First-principles data

compound; space group; method; result
Rh4VMg3; P4/mmm; PBEsol; "C13 112.0 GPa; C33 196.3 GPa; C44 83.03 GPa; maximum spin magnetic moment on a single atom 0.172 Bohr magnetons; VRH Poisson's ratio 0.308; aggregate compressional wave velocity VP 5.448 km s⁻¹"
WRu2Ga; P4/mmm; PBEsol; "C13 242.7 GPa; C33 344.3 GPa; C44 157.1 GPa; VRH Poisson's ratio 0.318; aggregate compressional wave velocity VP 5.630 km s⁻¹; transverse elastic wave velocity in the polycrystal 2.908 km s⁻¹"
CuSr2; I4/mmm; PBEsol; "C13 10.72 GPa; C33 37.69 GPa; C44 11.98 GPa; VRH Poisson's ratio 0.259; aggregate compressional wave velocity VP 3.091 km s⁻¹; transverse elastic wave velocity in the polycrystal 1.763 km s⁻¹"
FeVTi2; P4/mmm; PBEsol; "C13 124.7 GPa; C33 237.7 GPa; C44 69.80 GPa; VRH Poisson's ratio 0.329; aggregate compressional wave velocity VP 6.485 km s⁻¹; transverse elastic wave velocity in the polycrystal 3.271 km s⁻¹"
SnPdAu2; I-4m2; PBEsol; "C13 135.5 GPa; C33 166.0 GPa; C44 23.78 GPa; VRH Poisson's ratio 0.437; aggregate compressional wave velocity VP 3.399 km s⁻¹; transverse elastic wave velocity in the polycrystal 1.136 km s⁻¹"
In2AgSr; R-3m; optPBE-vdW; "C13 24.09 GPa; C33 40.36 GPa; C44 19.47 GPa; VRH Poisson's ratio 0.301; aggregate compressional wave velocity VP 3.090 km s⁻¹; transverse elastic wave velocity in the polycrystal 1.649 km s⁻¹"
Zr2VCu3; R-3m; r2SCAN; "C13 71.15 GPa; C33 210.1 GPa; C44 53.10 GPa; maximum spin magnetic moment on a single atom 2.027 Bohr magnetons; VRH Poisson's ratio 0.330; aggregate compressional wave velocity VP 4.824 km s⁻¹"
AlCu2Ni; I-4m2; LDA; "C13 176.4 GPa; C33 225.5 GPa; C44 122.9 GPa; VRH Poisson's ratio 0.341; aggregate compressional wave velocity VP 5.934 km s⁻¹; transverse elastic wave velocity in the polycrystal 2.914 km s⁻¹"
WNb3; R-3m; PBEsol; "C13 195.0 GPa; C33 265.9 GPa; C44 54.40 GPa; VRH Poisson's ratio 0.412; aggregate compressional wave velocity VP 4.860 km s⁻¹; transverse elastic wave velocity in the polycrystal 1.884 km s⁻¹"
TlLaI; P-3m1; LDA; "C13 15.19 GPa; C33 27.07 GPa; C44 11.15 GPa; VRH Poisson's ratio 0.275"
AlPd2Sr; R-3m; PBEsol; "C13 36.63 GPa; C33 77.33 GPa; C44 20.35 GPa; VRH Poisson's ratio 0.308; aggregate compressional wave velocity VP 3.956 km s⁻¹; transverse elastic wave velocity in the polycrystal 2.082 km s⁻¹"
Mn3Sb2; R-3m; PBEsol; "C13 61.87 GPa; C33 196.0 GPa; C44 52.53 GPa; maximum spin magnetic moment on a single atom 2.063 Bohr magnetons; VRH Poisson's ratio 0.276; aggregate compressional wave velocity VP 5.074 km s⁻¹"
Fe7GaAl4; P-3m1; PBEsol; "C13 66.43 GPa; C33 294.4 GPa; C44 63.98 GPa; maximum spin magnetic moment on a single atom 2.184 Bohr magnetons; VRH Poisson's ratio 0.291; aggregate compressional wave velocity VP 6.191 km s⁻¹"
Ni4Pd; I4/mmm; r2SCAN; "C13 169.8 GPa; C33 266.6 GPa; C44 125.9 GPa; maximum spin magnetic moment on a single atom 0.829 Bohr magnetons; VRH Poisson's ratio 0.310; aggregate compressional wave velocity VP 5.762 km s⁻¹"
RbSbTe2; R3m; PBEsol; "C13 18.98 GPa; C33 48.78 GPa; C44 16.99 GPa; VRH Poisson's ratio 0.275; aggregate compressional wave velocity VP 3.016 km s⁻¹; transverse elastic wave velocity in the polycrystal 1.680 km s⁻¹"
Ga4In2P5As; P3m1; PBEsol; "C13 38.69 GPa; C33 153.0 GPa; C44 37.51 GPa; VRH Poisson's ratio 0.261; empirically estimated Vickers hardness 6.390 GPa"